Computed values

[DFT-r2SCAN] SnCd2STe2 [Imm2]: formation energy = -0.40 eV/atom
[MACE-MPA-0 (machine-learned potential)] HgO [P63mc] (remark: doubtful: it relaxed to a cell whose proportions differ from the given one's by over 8%): energy relative to the rocksalt structure = -49.17 meV/atom
[PET-OMat-S+D3(BJ) (machine-learned potential)] Ga5NPAs3 [Cm], at 8 GPa: volume = 18.0 Å³/atom
[DFT-HSE06] Hf2Ni2AlAs [I-42d], +1% uniaxial strain along [001]: lattice constant a = 5.822 Å, lattice constant c = 11.86 Å, density = 9.520 g/cm³, mean distance to the nearest neighbour = 2.527 Å, shortest distance from As to its first shell of neighbours = 2.519 Å, longest distance from As to its first shell of neighbours = 2.519 Å
[vdW-DF-cx] Rb2MnFeC6N6 [Fm-3m], on the lattice of Cs2MnFeC6N6 (remark: doubtful: a control may not isolate what it is meant to, or may not be quite as described): density of states within about 0.4 eV of the Fermi level = 0.264 states/eV per atom, spin polarisation near the Fermi level = -96.99 %, largest spin moment on one atom = 0.930 μB
[SevenNet-l3i5 (machine-learned potential)] InAl2Ga2Sb3As2 [Cm]: volume = 28.5 Å³/atom
[DFT-r2SCAN] Sc2LiAgSe4 [Ima2]: hole mass (harmonic mean over directions) = 0.592 m_e
[DFT-r2SCAN] ordered Hf0.75Zr0.25O2 [P-4m2], biaxially strained by -2% in the (001) plane: electron effective mass = 1.20 m_e
[DFT-PBEsol] gallium(II) sulfide [P6_3/mmc], initial structure: NiAs type: mean Fermi velocity = 7.490 10⁵ m/s
[PET-OMat-S (machine-learned potential)] CsKMoBr6 [F-43m]: formation energy = -1.28 eV/atom
[rev-vdW-DF2] TiSb2O6F2 [P-3m1]: theoretical band gap = 1.41 eV
[DFT (LDA)] ScGaAl2O6 [P-3m1]: volume = 9.7 Å³/atom